Calculated properties

layered hexagonal (held flat) AlN with Mg on 16.7% of the cation sites and Ta on 8.33% of the cation sites (clamped to the wurtzite phase's (0001) plane at -1% biaxial strain, one quasi-random Al36Mg8Ta4N48 cell) was studied in DFT-LDA (remark: not checked against measurements), where its energy referenced to the wurtzite film equals 359.5 meV per formula unit.